Calculated properties

Compound  System  Method  Remark  Result
Cl-covered Ge(001)-2×1  neutral Al atom on Ge's site, 1.28 nm² cell  HSE06-D3(BJ)//r²SCAN+rVV10  r2SCAN+rVV10 missed its lab check  ΔE_seg (L9 → L6), <0 favourable 0.00 eV; energy of segregation from the ninth to the first atomic layer, with the Cl of that site evolved as ½ Cl₂ gas, negative when favourable 1.60 eV
Br-covered Si(001)-2×1  neutral Sb atom on Si's site, 2.36 nm² supercell  rev-vdW-DF2//r²SCAN+rVV10  r2SCAN+rVV10 missed its lab check  ΔE_seg (L9 → L6), <0 favourable 0.00 eV; energy of segregation from the ninth to the first atomic layer, with the Br of that site evolved as ½ Br₂ gas, negative when favourable -0.09 eV
clean Si(001)-(2×1) under +3.0% biaxial strain  neutral Sn atom on Si's site, 2.51 nm² supercell  rev-vdW-DF2//r²SCAN+rVV10  r2SCAN+rVV10 missed its lab check  ΔE_seg (L9 → L6), <0 favourable -0.03 eV
Br-covered Si(001)-2×1  neutral Bi atom on Si's site, 2.36 nm² supercell  rev-vdW-DF2//r²SCAN+rVV10  r2SCAN+rVV10 missed its lab check  ΔE_seg (L9 → L6), <0 favourable 0.00 eV; energy of segregation from the ninth to the first atomic layer, with the Br of that site evolved as ½ Br₂ gas, negative when favourable -0.64 eV
Br-covered Si(001)-2×1  neutral Al atom on Si's site, 2.36 nm² cell  HSE06-D3(BJ)//r²SCAN+rVV10  r2SCAN+rVV10 missed its lab check; its electronic state is in doubt  ΔE_seg (L9 → L6), <0 favourable -0.02 eV; energy of segregation from the ninth to the first atomic layer, with the Br of that site evolved as ½ Br₂ gas, negative when favourable 0.95 eV
2×1 reconstruction of the clean Si(001) surface  neutral S atom on Si's site, 2.36 nm² supercell  RPBE//r²SCAN+rVV10  r2SCAN+rVV10 missed its lab check; the dopant has lost some of that site's bonds; the reference's carrier lies at the surface, so it depends on that one's depth  ΔE_seg (L9 → L6), <0 favourable -0.14 eV
clean Si(001)-(2×1) under −3.0% biaxial strain  neutral Ga atom on Si's site, 2.22 nm² supercell  r²SCAN+rVV10  this method missed its lab check; may include the trapping of the dopant's carrier  ΔE_seg (L9 → L6), <0 favourable -0.03 eV